Simulation summary

At the LAK on r2SCAN geometries level, a Ga atom (bonded to 5 O at 1.88 to 2.02 Å) (the lower in coupling of 2 such) in amorphous In-Ga oxide (In:Ga = 1:2) (defect-free, quenched sample 5) (remark: such values missed their lab check; a learned potential made the glass) shows a ⁷¹Ga QCC (C_Q) of -10.8 MHz.